DFT results

At the PBEsol ΔSCF on r²SCAN+rVV10 geometries level, an Al atom (bonded to 2 C and Cl, and to O of the surface) of intact adsorbed AlMe2Cl on hydroxyl-covered (0001) face of alpha-Al<sub>2</sub>O<sub>3</sub> bearing 15.3 bridged OH groups per square nanometre (coverage 0.73 per nm²) (remark: its lab check passed, but had no case like this) shows a core-level Al 2p3/2 binding-energy shift (relative to the substrate's own line) of 0.15 eV.